DFT results

Task: estimate the r²SCAN result for Mo5Y [P2_1/c].
Answer: maximum local magnetic moment 0.16 Bohr magnetons, magnitude of the spin polarization at the Fermi level 3 % and E(lowest non-FM order) − E(FM) 22 meV per magnetic atom

Q: What does r2SCAN+U give for HfNi3O5 [Pc]?
A: The maximum local magnetic moment is 1.67 Bohr magnetons, the saturation magnetic polarisation Js is 0.00 T and the E(lowest non-FM order) − E(FM) is -92 meV per magnetic atom.

Task: estimate the r2SCAN+U result for NiMn2O6 [P42/mnm].
Answer: maximum local magnetic moment 2.47 Bohr magnetons, saturation magnetic polarisation Js 0.00 T and E(lowest non-FM order) − E(FM) -22 meV per magnetic atom

Task: estimate the r²SCAN result for Mn2Ni2GeSb [I-42d].
Answer: maximum local magnetic moment 3.69 Bohr magnetons, saturation magnetic polarisation Js 0.92 T, magnitude of the spin polarization at the Fermi level 34 % and E(lowest non-FM order) − E(FM) 163 meV per magnetic atom

Q: What does HSE give for CsLaFe12O20 [F23]?
A: The maximum local magnetic moment is 3.67 Bohr magnetons, the saturation magnetic polarisation Js is 0.00 T and the E(lowest non-FM order) − E(FM) is -297 meV per magnetic atom.

Q: What does r²SCAN give for Ta6MnCo9Si2 [P-3m1]?
A: The maximum local magnetic moment is 2.36 Bohr magnetons, the saturation magnetic polarisation Js is 0.02 T, the magnitude of the spin polarization at the Fermi level is 36 % and the E(lowest non-FM order) − E(FM) is 8 meV per magnetic atom.

Q: What does r2SCAN+rVV10 give for V2NbLaSe5 [P1]?
A: The maximum local magnetic moment is 2.23 Bohr magnetons and the saturation magnetic polarisation Js is 0.00 T.

Task: estimate the r2SCAN+rVV10 result for WMn4Cu2Te8 [P-42m].
Answer: maximum local magnetic moment 4.10 Bohr magnetons, saturation magnetic polarisation Js 0.00 T and E(lowest non-FM order) − E(FM) -437 meV per magnetic atom

Task: estimate the r2SCAN+U result for Fe8ZnCu3O16 [P1].
Answer: maximum local magnetic moment 3.99 Bohr magnetons, saturation magnetic polarisation Js 0.66 T and E(lowest non-FM order) − E(FM) -119 meV per magnetic atom

Task: estimate the r²SCAN result for Li2CoNi6Ga3 [P-3m1].
Answer: maximum local magnetic moment 1.96 Bohr magnetons, saturation magnetic polarisation Js 0.31 T, magnitude of the spin polarization at the Fermi level 4 % and E(lowest non-FM order) − E(FM) 5 meV per magnetic atom

Q: What does r²SCAN give for HfCu2O4 [Imma]?
A: The maximum local magnetic moment is 0.72 Bohr magnetons, the saturation magnetic polarisation Js is 0.29 T, the magnitude of the spin polarization at the Fermi level is 100 % and the E(lowest non-FM order) − E(FM) is 12 meV per magnetic atom.

Q: What does r2SCAN+rVV10 give for TaFeLiS3 [P3m1]?
A: The maximum local magnetic moment is 2.98 Bohr magnetons, the saturation magnetic polarisation Js is 0.00 T and the E(lowest non-FM order) − E(FM) is -160.8 meV per magnetic atom.

Q: What does r²SCAN give for GaNi6Co [P-6m2]?
A: The maximum local magnetic moment is 2.06 Bohr magnetons, the saturation magnetic polarisation Js is 0.69 T, the magnitude of the spin polarization at the Fermi level is 61 % and the E(lowest non-FM order) − E(FM) is 10 meV per magnetic atom.

Task: estimate the r²SCAN result for WTaCaC [P6_3mc].
Answer: maximum local magnetic moment 0.25 Bohr magnetons, saturation magnetic polarisation Js 0.19 T and magnitude of the spin polarization at the Fermi level 1 %

Q: What does r2SCAN+rVV10 give for VTaSbTe6 [P-31c]?
A: The maximum local magnetic moment is 1.78 Bohr magnetons, the saturation magnetic polarisation Js is 0.00 T, the magnitude of the spin polarization at the Fermi level is 0.00 % and the E(lowest non-FM order) − E(FM) is -23 meV per magnetic atom.

Task: estimate the r²SCAN result for CsRb2NaRu2O8 [P-3m1].
Answer: maximum local magnetic moment 0.78 Bohr magnetons, saturation magnetic polarisation Js 0.00 T and E(lowest non-FM order) − E(FM) -4 meV per magnetic atom

Q: What does r2SCAN+rVV10 give for MnMoSb2 [P-3m1]?
A: The maximum local magnetic moment is 3.89 Bohr magnetons, the saturation magnetic polarisation Js is 0.26 T, the magnitude of the spin polarization at the Fermi level is 4 % and the E(lowest non-FM order) − E(FM) is -33 meV per magnetic atom.

Q: What does r2SCAN+rVV10 give for CoZn3Te5 [Pm] (remark: the magnetic order is undecided)?
A: The maximum local magnetic moment is 0.60 Bohr magnetons, the saturation magnetic polarisation Js is 0.01 T, the magnitude of the spin polarization at the Fermi level is 8 % and the E(lowest non-FM order) − E(FM) is 1 meV per magnetic atom.

Q: What does r2SCAN+U give for In2CuO4 [Imma]?
A: The maximum local magnetic moment is 0.72 Bohr magnetons, the saturation magnetic polarisation Js is 0.00 T and the E(lowest non-FM order) − E(FM) is -7 meV per magnetic atom.

Task: estimate the r²SCAN result for Ta6MnPb5LiS13 [R3m] (remark: the magnetic order is undecided).
Answer: maximum local magnetic moment 3.86 Bohr magnetons, saturation magnetic polarisation Js 0.00 T and magnitude of the spin polarization at the Fermi level 0.00 %

Q: What does r2SCAN+U give for W3O8 [P2/c]?
A: The maximum local magnetic moment is 0.89 Bohr magnetons, the saturation magnetic polarisation Js is 0.00 T and the E(lowest non-FM order) − E(FM) is -12.7 meV per magnetic atom.

Task: estimate the r²SCAN result for PdNi3Cr3 [C2/m].
Answer: maximum local magnetic moment 2.84 Bohr magnetons, saturation magnetic polarisation Js 0.14 T, magnitude of the spin polarization at the Fermi level 1 % and E(lowest non-FM order) − E(FM) -410 meV per magnetic atom

Q: What does r²SCAN give for Ti6Mn9Ga2Si [R-3m] (remark: the magnetic order is undecided)?
A: The maximum local magnetic moment is 2.91 Bohr magnetons, the saturation magnetic polarisation Js is 0.16 T and the magnitude of the spin polarization at the Fermi level is 1 %.

Task: estimate the r²SCAN result for PtFe3MnB4 [P4_2mc].
Answer: maximum local magnetic moment 2.89 Bohr magnetons, saturation magnetic polarisation Js 0.00 T, magnitude of the spin polarization at the Fermi level 0.00 % and E(lowest non-FM order) − E(FM) -31 meV per magnetic atom

Task: estimate the r2SCAN+rVV10 result for Mn2Au2Te [I-4m2] (remark: the magnetic order is undecided).
Answer: maximum local magnetic moment 4.40 Bohr magnetons, saturation magnetic polarisation Js 0.00 T, magnitude of the spin polarization at the Fermi level 0.00 % and E(lowest non-FM order) − E(FM) -56 meV per magnetic atom

Q: What does r2SCAN+U+rVV10 give for PdFeBi2O6 [P1]?
A: The maximum local magnetic moment is 3.77 Bohr magnetons, the saturation magnetic polarisation Js is 0.00 T and the E(lowest non-FM order) − E(FM) is -85 meV per magnetic atom.

Q: What does r²SCAN give for Mn6ZnGeN2 [Pmmn]?
A: The maximum local magnetic moment is 3.25 Bohr magnetons, the saturation magnetic polarisation Js is 0.00 T, the magnitude of the spin polarization at the Fermi level is 0.00 % and the E(lowest non-FM order) − E(FM) is -112 meV per magnetic atom.

Task: estimate the r²SCAN result for RuSiO4 [P2_1].
Answer: maximum local magnetic moment 1.05 Bohr magnetons, saturation magnetic polarisation Js 0.00 T and magnitude of the spin polarization at the Fermi level 0.00 %

Task: estimate the r²SCAN result for RbNdTa2O6 [Cm] (remark: 4f moments left out).
Answer: maximum local magnetic moment 0.10 Bohr magnetons, saturation magnetic polarisation Js 0.01 T and magnitude of the spin polarization at the Fermi level 23 %

Q: What does r²SCAN give for Ga3ZnCo3 [Pmm2]?
A: The maximum local magnetic moment is 1.07 Bohr magnetons, the saturation magnetic polarisation Js is 0.01 T and the magnitude of the spin polarization at the Fermi level is 1 %.

Task: estimate the r2SCAN+rVV10 result for WCu3Se5 [C2].
Answer: maximum local magnetic moment 0.23 Bohr magnetons, saturation magnetic polarisation Js 0.00 T and E(lowest non-FM order) − E(FM) -18 meV per magnetic atom

Q: What does HSE give for Fe3ScO6 [C2/c]?
A: The maximum local magnetic moment is 3.97 Bohr magnetons, the saturation magnetic polarisation Js is 0.00 T and the E(lowest non-FM order) − E(FM) is -214 meV per magnetic atom.